Calculated properties

1. c-indium sesquioxide, point defect Re_In, 6-coordinate In site, mean In–O bond length 2.18 Å, spin-only moments 2 μB (charge +2) and 3 μB (charge +1), charge +2 in a higher-lying local minimum: HSE06 (2+/+) level relative to the valence band maximum 1.80 eV, (2+/+) level's depth below the conduction band minimum 0.80 eV